Calculated properties

r²SCAN predicts that RbTlTiO3 (Cmcm) has a net spin moment of 0.00 μ_B/atom.
r²SCAN+rVV10 predicts that Ba2Bi4GeS10 (P42/mbc) has a net spin moment of 0.00 μ_B/atom.
r²SCAN gives Li2MgO3Pd (Pmm2) a net spin moment of 0.00 μ_B/atom.
r²SCAN+rVV10 gives Fe3GaSc2 (P63/mmc) a net spin moment of 0.00 μ_B/atom.